## Pt₄Ni₃PdAu₄Ga₄ (space group I4mm, no. 107)
r2SCAN meta-GGA results
ΔE_f: -0.3 eV per atom

## C₁₂H₁₀Br₂ZnN₂O₄ (space group P-1, no. 2)
vdW-DF-C09 results
remark: doubtful: it includes the strain energy of another functional's geometry
ΔE_f: -0.4 eV per atom